{"compound": "Li2TaNbO6", "space_group": "R3", "system": "neutral Li vacancy (site 2 of 2), 40-atom cell, from the pure elements", "method": "MACE-MPA-0 (machine-learned potential)", "formation energy [eV]": 3.78}
{"compound": "Si2CGe", "space_group": "P3m1", "system": "(11-20) surface, 3.5 Å film", "method": "PBE", "ionization energy [eV]": 4.82}
{"compound": "Ag3In2BiO6", "space_group": "C2/m", "system": "neutral Bi interstitial, 36-atom cell, chemical potentials of the pure elements", "method": "r2SCAN+rVV10", "remark": "doubtful: it includes the strain energy of another functional's geometry", "formation energy [eV]": 2.45}
{"compound": "TiSnTe4(110) surface", "space_group": "Imma", "system": "11.4-Å-thick slab", "method": "PET-OMAD-S (machine-learned potential)", "γ_surf [J/m²]": 0.22}
{"compound": "HfZrTa2Nb2N6", "space_group": "Cm", "method": "MACE-MPA-0 (machine-learned potential)", "K_0 [GPa]": 317}
{"compound": "FeBr3", "space_group": "R-3", "system": "neutral Br interstitial, 32 atoms per supercell", "method": "rev-vdW-DF2", "remark": "doubtful", "net spin magnetic moment per cell [Bohr magnetons]": 0.059, "largest local spin magnetic moment μ_spin [Bohr magnetons]": 3.529}
{"compound": "HfTa2Nb3N6", "space_group": "Pm", "system": "Zr incorporated on the Nb sublattice (site 1 of 3), 1 out of 6", "method": "PBEsol", "density of states within about 0.4 eV of the Fermi energy [states/eV per atom]": 0.290}
{"compound": "LaTiSi2", "space_group": "Pmc21", "system": "Nb incorporated on the Ti sublattice, with 12.5% niobium", "method": "PBE", "a-axis lattice constant [Å]": 3.733, "lattice parameter b [Å]": 6.303, "lattice parameter c [Å]": 7.221, "mean dopant–neighbour distance over the 6 closest atoms [Å]": 2.686, "relative change in volume per atom [%]": -0.045}
{"compound": "CsRbNi2Cl6", "space_group": "P-6m2", "method": "HSE06", "largest local spin magnetic moment μ_spin [Bohr magnetons]": 1.648}
{"compound": "PtAuSnGe7", "space_group": "P1", "method": "PBEsol", "energy of mixing ΔE_mix (reference states: PtAuSn8 and PtAuGe8, both in space group C222) [meV atom⁻¹]": 10.34}
{"compound": "PbSiC2", "space_group": "P3m1", "method": "PET-OMat-S (machine-learned potential)", "E_form [eV per atom]": 0.86}
{"compound": "GeP", "space_group": "C2/m", "method": "PBE+D3(BJ)", "remark": "doubtful", "m_e* [m0]": 0.26}
{"compound": "Li4Zn4As3P", "space_group": "P-43m", "system": "Al incorporated on the Zn sublattice, 1 out of 8", "method": "PET-MAD-S 1.6 (machine-learned potential)", "substitution energy E_sub [eV]": 0.24}
{"compound": "ordered Cs0.25Rb0.75(110) surface", "space_group": "Fm-3m", "system": "12.0-Å-thick slab", "method": "PET-OMAD-S (machine-learned potential)", "γ_surf [J/m²]": 0.04}
{"compound": "3C-SiC(110) surface", "space_group": "F-43m", "system": "6.2 Å thick hydrogen-passivated film", "method": "r2SCAN+D4", "electron affinity [eV]": 2.52}
{"compound": "ScGa2Al3N6", "space_group": "C2/m", "method": "PET-MAD-S 1.6 (machine-learned potential)", "cell volume per atom [Å³ per atom]": 9.1}